Simulation summary

r2SCAN+rVV10 gives AlZn₄AgCu₂Ir₂ (R-3m, rhombohedral) a volume of 13.4 Å³ per atom. r2SCAN meta-GGA gives Li₃Te₂ (C2, monoclinic) a calculated least direct gap of 1.20 eV.